{"compound": "Tl2ZnF4(001) slab", "space_group": "I4/mmm", "system": "20.7 Å thick", "method": "WC", "E_vac − E_CBM [eV]": 2.31}
{"compound": "In3Al2N2P3(100) slab", "space_group": "Imm2", "system": "7.5 Å thick", "method": "r²SCAN", "E_vac − E_CBM [eV]": 4.30}
{"compound": "Ag2CdSiSeTe3(010) slab", "space_group": "Cm", "system": "13.1 Å thick", "method": "r²SCAN+D3(BJ)", "E_vac − E_CBM [eV]": 4.37}
{"compound": "anti-B-sesquioxide-type Mg3N2(001) slab", "system": "10.6 Å thick", "method": "TASK", "E_vac − E_CBM [eV]": 2.59}
{"compound": "cristobalite SiO2(101) slab", "space_group": "P41212", "system": "8.2 Å thick", "measured": "SiO2 (phase not stated): electron affinity = 0.9 eV", "method": "r²SCAN", "E_vac − E_CBM [eV]": 2.80}
{"compound": "MgCd2Zn2S5(010) slab", "space_group": "Cm", "system": "3.9 Å thick", "method": "GGA-PBEsol", "E_vac − E_CBM [eV]": 3.57}
{"compound": "Cs3TaO4(100) slab", "space_group": "I-42m", "system": "12.2 Å thick", "method": "GGA-PBEsol", "E_vac − E_CBM [eV]": 1.55}
{"compound": "Hf4ZrS8Te2", "space_group": "C2/m", "system": "sheet, 1 layer", "method": "HSE06+D3", "E_vac − E_CBM [eV]": 4.84}
{"compound": "K2NiF4-type Ca2SiO4(100) slab", "system": "7.1 Å thick", "method": "GGA-PBEsol", "E_vac − E_CBM [eV]": 1.41}
{"compound": "LaOAt", "system": "Se incorporated on the O sublattice in a sheet, on 1 of 8 sublattice sites", "method": "GGA-PBEsol", "E_vac − E_CBM [eV]": 3.10}
{"compound": "ScInS3", "space_group": "Cmc21", "system": "sheet, 1L", "method": "HSE06+D3", "E_vac − E_CBM [eV]": 4.08}
{"compound": "KHO(010) slab", "space_group": "P21/c", "system": "5.9 Å thick", "method": "HSE", "E_vac − E_CBM [eV]": 0.71}
{"compound": "ordered GaP0.2As0.8(100) slab", "space_group": "Imm2", "system": "7.9 Å thick", "method": "LDA", "E_vac − E_CBM [eV]": 4.22}
{"compound": "Ga3NP2(100) slab", "space_group": "I-4m2", "system": "5.5 Å thick", "method": "r²SCAN", "E_vac − E_CBM [eV]": 4.66}
{"compound": "GaAlS3", "system": "neutral S vacancy defect (next to 3 Al and 1 Ga) in a sheet, 20-atom supercell", "method": "HSE", "remark": "doubtful", "E_vac − E_CBM [eV]": 3.66}
{"compound": "LaTlSSe(11-20) slab", "space_group": "R3m", "system": "8.6 Å thick", "method": "r²SCAN", "E_vac − E_CBM [eV]": 2.33}
{"compound": "ScTeI", "space_group": "Pmmn", "system": "sheet, 1L", "method": "HSE06+D3", "E_vac − E_CBM [eV]": 4.04}
{"compound": "Janus SnSSe", "space_group": "P3m1", "system": "sheet, 3 layers", "method": "r²SCAN+D3(BJ)", "remark": "doubtful", "E_vac − E_CBM [eV]": 5.74}
{"compound": "Mg2C3(001) slab", "space_group": "Pnnm", "system": "9.3 Å thick", "method": "MS-PBEl", "E_vac − E_CBM [eV]": 2.24}
{"compound": "InSb2S4F", "system": "Mg incorporated on the Sb sublattice (5-fold site) in a sheet, on 1 of 8 sublattice sites", "method": "r²SCAN", "remark": "doubtful", "E_vac − E_CBM [eV]": 5.79}
{"compound": "Cs2RuO2Cl4(100) slab", "space_group": "I4/mmm", "system": "14.5 Å thick", "method": "HISS+SOC", "E_vac − E_CBM [eV]": 4.56}
{"compound": "Ba2CaMoO6", "space_group": "C2/m", "system": "(010) surface, 11.7 Å film", "method": "HSE", "E_vac − E_CBM [eV]": 2.47}
{"compound": "BaNiAuP(101) slab", "space_group": "P4/nmm", "system": "3.7 Å thick", "method": "r²SCAN+SOC", "E_vac − E_CBM [eV]": 4.09}
{"compound": "PdPS", "space_group": "Pbcn", "system": "sheet, 2 layers", "method": "r²SCAN+rVV10", "E_vac − E_CBM [eV]": 4.65}